DFT results

With r²SCAN+rVV10, we obtain for Hg3Li3Na2 (P6_3/mcm, #193) a net magnetic moment of 0.00 μB/atom.
Calculations on Er2Mg3Th3 (Im-3m, #229) with r2SCAN (remark: 4f moments left out) yield a net magnetic moment of 0.00 μB/atom.
Calculations on Li6CuCo2O6F3 (P-31m) with r²SCAN+U (remark: the magnetic order is undecided) yield a net magnetic moment of 0.11 μB/atom.
Calculations on OPtV3 (Pm-3m, #221) with r2SCAN yield a net magnetic moment of 0.00 μB/atom.
Calculations on N2SrTh (P6_3/mmc, #194) with r²SCAN+rVV10 yield a net magnetic moment of 0.00 μB/atom.
With HSE06, we obtain for AsBeK (Pnma, #62) a net magnetic moment of 0.00 μB/atom.
With r2SCAN, we obtain for HPRa (P4/nmm, #129) a net magnetic moment of 0.00 μB/atom.
Calculations on C2Mg2Si (I-42d, #122) with r2SCAN yield a net magnetic moment of 0.00 μB/atom.
Calculations on BaFGeZn (P4/nmm, #129) with r²SCAN+rVV10 yield a net magnetic moment of 0.00 μB/atom.
With r2SCAN, we obtain for Al4S7Sr (P6_3, #173) a net magnetic moment of 0.00 μB/atom.
With r²SCAN+rVV10, we obtain for Mg2N3Ta (Cc, #9) a net magnetic moment of 0.00 μB/atom.
With HSE06, we obtain for F6KLi2Y (Fm-3m, #225) a net magnetic moment of 0.00 μB/atom.